Q: What does HSE06 ΔSCF on r²SCAN+rVV10 geometries give for an O atom (in C2H7O3Si; bonded to 2 O) of the adsorbed product of the step O-SiHMe2* + O3 → O-SiMe2(OOOH)* (earlier: SiH2Me2 binds at O-H and loses H as H2) on (101) face of alpha-cristobalite SiO2 carrying 4.9 hydroxyls per square nanometre as single silanols (coverage 0.61 per nm²) (remark: not checked against measurements; the product may have lower forms; less sure, as electrons probably drifted into a level that the hole pulls down)?
A: The core-level O 1s binding-energy shift relative to O bonded to 2 O in gaseous O3 is -6.69 eV.

Q: What does HSE06 ΔSCF on r²SCAN geometries give for a Ga atom (with a share of the trapped electrons; neighbours O at 1.91, 1.93 and 1.98 Å; nearest metal Ga at 2.45 Å; 2.26 Å from the defect) at an O vacancy holding one H (charge -1; as H on metal; the missing O was bonded to 2 In and 2 Ga; nearest metals Ga at 2.3 Å, In at 2.3 Å, Ga at 2.5 Å, In at 2.7 Å and Ga at 2.8 Å) in amorphous indium gallium oxide with an atomic In:Ga ratio of 1:1 (remark: not checked against measurements; a learned potential made the glass; it may ionize in a larger cell; metals trap two of the electrons, and in HSE06 such forms are almost never as stable as charge +1; without the cell's charged background, about 0.2 eV higher per unit of positive charge)?
A: The Ga 2p core-level shift (CLS) from the mean Ga binding energy in the pristine film is -1.11 eV.

Task: estimate the r2SCAN result for CdTe (cadmium telluride) [#216] (in tension along [210], other stresses relaxed).
Answer: tensile modulus at low strain 32 GPa

Q: What does rev-vdW-DF2 give for the band of the O-H stretch of OH bonded to Ga and Hf (one mode per cell) at the reacting site after the step O-H* + HfCl4 → O-HfCl3* + HCl on amorphous InGaZnO4 with 6.9 OH/nm² (1.2 nm² cell) (remark: such values missed their lab check in r2SCAN+rVV10; one small patch, and a learned potential made the glass; the product may have lower forms)?
A: The harmonic normal-mode frequency is 3632 cm^-1.

Task: estimate the ωB97M-V//r²SCAN+rVV10 result for the reaction Ge-H* + GaMe3 → Ge-GaMe2* + CH4 (ligand exchange on a hydrogen-ended surface) on Ge(100)-2×1 with both atoms of every dimer capped by a single H (1.28 nm² cell) (remark: not checked against measurements).
Answer: E_ads before reaction (negative = bound) -0.56 eV, E(separated products) − E(separated reactants) -1.07 eV, reaction energy to the adsorbed product state, referenced to the separated reactants, before desorption -1.24 eV and desorption energy E_des (gaseous product) 0.17 eV

Q: What does optB88-vdW//rev-vdW-DF2 give for Si2Cl6 decomposition (Si2Cl6* → 2 SiCl3*) on Si-terminated NiSi2(111) predosed with 5.2 CO per nm² (1.15 nm² cell) (remark: the same calculation in rev-vdW-DF2 missed its lab check on clean surfaces' barriers; only an estimate, as no saddle converged; the clean surface's value is doubtful; it binds differently on the clean surface)?
A: The ΔΔE_TS (covered − clean, each vs. gas phase) is -0.09 eV.

Task: estimate the RPBE//rev-vdW-DF2 result for the surface reaction (CH3)2NNH2_ads → N(CH3)2_ads + NH2_ads on Ru(0001) with an O precoverage of 9.8 × 10¹⁴ atoms/cm² (1.02 nm² cell).
Answer: forward activation barrier from the adsorbed reactant 0.74 eV and ΔΔE_TS (covered − clean, each vs. gas phase) 0.43 eV

Q: What does ωB97M-V/SMD//B3LYP-D4 give for the first intermediate in the aqueous cleavage of the Si-Si bond of SiH2-Si on an edge of a ten-atom cage cut from silicon and capped with H, as on a (100) face (a cluster model of silicon) by NH2O⁻ (3 further explicit waters, etchant at 1 mol/L, associative path; at this point: adduct)?
A: The Si-Si WBO (bond to leaving group) is 0.94, the intrinsic atomic orbital partial charge on the central silicon atom is 0.53 e, the net atomic charge of the leaving Si from IAO population analysis is -0.03 e and the Wiberg bond order of the new Si–O bond is 0.38.

Q: What does HSE06 on r²SCAN+rVV10 geometries give for polar orthorhombic (Pca21) ZrO2 with La on 6.25% of the cation sites and compensating vacancies on 1.56% of the O sites ((001) film at +3% biaxial strain, one quasi-random Zr30La2O63 cell, lowest unconstrained path found for polarization reversal in 32 formula units)?
A: The calculated bandgap energy (at the transition state) is 4.92 eV.

Q: What does LAK on r²SCAN geometries give for an In atom (bonded to 5 O; 3.43 Å from the defect) at an O vacancy holding two H (charge +2; as one H on metal and a hydroxyl; the missing O was bonded to 3 In and 1 Ga; nearest metals Ga at 1.8 Å, In at 2.2 Å, In at 2.5 Å, In at 2.8 Å and In at 3.6 Å) in In-Ga-Zn oxide (amorphous, 10:1:1 metal atomic ratio) (remark: such values missed their lab check, which had only other elements; a learned potential made the glass; includes a lasting rearrangement of the glass; the sign means little, as η is near 1)?
A: The QCC C_Q for In-115 is 164 MHz.

Task: estimate the r2SCAN result for a Ga vacancy with added 2 H near the interface of Al2O3 on GaN(0001) (0.8 Å into the GaN from interface 1, the Ga face, (0001), of GaN against Al2O3) (remark: one site in one model; this method missed its lab check).
Answer: N–H separation at charge state -1 1.025 angstrom, ν̃_harm(N-H), charge state -1 3348 cm^-1, anharmonic ν̃(N–H) stretch, charge state -1 3173 cm^-1, harmonic N-D bond-stretching wavenumber, charge state q = -1 2447 cm^-1 and anharmonic N-deuterium stretching vibrational frequency in the -1 charge state 2353 cm^-1

Q: What does r2SCAN give for wurtzite AlN co-doped with In (16.7% of cation sites) and La (16.7% of cation sites) (stress-free, one quasi-random Al32In8La8N48 cell, single domain) (remark: the same calculation in r2SCAN+rVV10 missed its lab check)?
A: The piezoelectric strain coefficient d33 is 6.4 pm/V, the piezoelectric strain coefficient d31 is -3.2 pm/V, the piezoelectric strain coefficient d15 is -7.0 pm/V and the d33,f (clamped film, along c) is 4.19 pm/V.